1. K2NiF4-type Sr2TiO4: r2SCAN's harmonic phonons, and in part a learned potential's expansion of a structure that it relaxed and DFT didn't zero-point shift of the gap, with r2SCAN's phonons -450 meV, shift of the gap at 300 K from the static crystal's, with r2SCAN's phonons -477 meV, change of the gap with temperature near 300 K, with r2SCAN's phonons -0.268 meV/K